Q: What does r2SCAN with semicore states give for an O atom (bonded to 1 In, 1 Ga and 1 Zn at 1.81 to 2.09 Å) in amorphous InGaZnO4 of low density (5.24 g/cm³) (defect-free, quenched sample 7) (remark: such values missed their lab check; a learned potential made the glass)?
A: The ¹⁷O quadrupole coupling C_Q (eQV_zz/h) is 5.12 MHz.